Calculated properties

## WGe2 [I4/mmm, No. 139]
PET-OMAD-S (machine-learned potential) results
remark: without LO-TO splitting
highest-frequency Γ mode without LO–TO splitting: 259 1/cm

## FeCoB2 [Amm2, No. 38]
PET-OMat-S (machine-learned potential) results
remark: without LO-TO splitting
highest-frequency Γ mode without LO–TO splitting: 697 1/cm

## B2PN [P-4m2, No. 115], -0.8% equibiaxial strain in (001)
PBE+D3 results
remark: without LO-TO splitting
highest-frequency Γ mode without LO–TO splitting: 923 1/cm

## CSi3 [P3m1, No. 156]
PET-OMAD-S (machine-learned potential) results
remark: without LO-TO splitting
highest-frequency Γ mode without LO–TO splitting: 698 1/cm

## Eu2CrMnBi4 [Imm2, No. 44]
PET-OMat-S (machine-learned potential) results
remark: without LO-TO splitting
highest-frequency Γ mode without LO–TO splitting: 163 1/cm

## LiHS [Ama2, No. 40], applied [001]–[010] shear of +2.25%
DFT-PBEsol results
remark: without LO-TO splitting
highest-frequency Γ mode without LO–TO splitting: 2536 1/cm

## LuRh3B2 [P6/mmm, No. 191]
DFT-PBEsol results
remark: without LO-TO splitting
highest-frequency Γ mode without LO–TO splitting: 626 1/cm

## WReO6, two-dimensional (2D) nanosheet, +1.2% in-plane biaxial strain
DFT-PBE results
remark: without LO-TO splitting
highest-frequency Γ mode without LO–TO splitting: 1035 1/cm